Simulation summary

Formula & Space group & System & Functional & Remark & Result & experiment \\
\hline
ordered Hg0.5Zn0.5S0.5Se0.5 & R3m & under uniaxial strain of -1.2% in the [0001] direction & GGA-PBEsol & - & total energy per atom referenced to zero strain 0.954 meV/atom; uniaxial normal stress (compression negative) -0.989 GPa & - \\
TiWS2Se2 & P-6m2 & - & GFN1-xTB (tight binding) & - & bulk modulus K 58 GPa & - \\
Ba2SrSn3O9 & P4/mmm & - & HSE06@PBE & - & computed E_g^dir 3.347 eV & - \\
SrSc2TiO6 & R32 & - & r²SCAN & - & computed E_g^dir 2.708 eV & - \\
Mo5B6 & Cmmm & - & GGA-PBEsol & - & a-axis lattice constant 3.067 Å; b-axis length 22.28 Å; c 3.131 Å; mass density 8.452 g/cm³; average nearest-neighbor distance 2.039 Å; shortest Mo nearest-neighbour distance 2.280 Å & - \\
GaAlO3 & Cm & +0.5% biaxial strain parallel to (001) & PBE+D3(BJ) & - & electron effective mass 0.30 m0 & - \\
Cu2SbCl & P3m1 & - & LDA & - & DOS within ~0.4 eV of E_F 0.345 states/eV per atom & - \\
Ba3RhMn2O9 & R3m & - & PET-OMat-S (machine-learned potential) & - & bulk modulus K 90 GPa & - \\
cadmium(II) sulfide (CdS) & I-4m2 & in the unit cell of MnS & LDA & doubtful & electron effective mass 0.15 m0 & unstrained CdS (P63mc): electron mass 0.2 m_e (300 K) \\
ordered VSSe0.5Te0.5 & P3m1 & - & PBE+D3(BJ) & - & mass density 5.508 g/cm³; average nearest-neighbor distance 2.418 Å; a-axis lattice constant 3.292 Å; c 11.97 Å; average of the 6 shortest interatomic distances from the V site 2.463 Å & - \\
molybdenum sulfoselenide (MoSeS) & C2/m & (100) plane strained biaxially by +2%, remaining dimensions unchanged & PBE+D3(BJ) & - & total energy per atom referenced to zero strain 10.76 meV/atom; average in-plane stress (σ_xx + σ_yy)/2 (tensile > 0) 4.670 GPa & - \\
orthorhombic caesium lead chloride & Pnma & in the unit cell of CsPbBr3 & HSE06@PBE & - & computed E_g^dir 4.442 eV & - \\